η2-AlCu, uniaxial strain ∥ [100]: +1.6% | PBEsol | DOS within ~0.2 eV of EF 0.206 states/eV per atom | strain energy per atom 1.808 meV atom⁻¹ | uniaxial stress (+ tensile, − compressive) 2.489 GPa
BrIPb (F-43m, no. 216), external pressure of 4 GPa | GW (G₀W₀@PBE) | theoretical band gap 2.89 eV
W3MoSe8 (P-6m2), at 2 GPa | GFN1-xTB (tight binding) | volume 18.4 Å^3/atom
AuBr (P42/ncm, no. 138), biaxially strained by +2.4% in the (001) plane | HSE06 | theoretical minimum vertical band gap 2.348 eV